| Compound | Space group | Method | Remark | E_mix (ref. ZrTiSe2S2 and ZrTiTe2Se2, both P2/m) [meV per atom] |
|---|---|---|---|---|
| ZrTiTeSe2S | P2/m, monoclinic | LDA | doubtful: it includes the strain energy of another functional's geometry | 4.367 |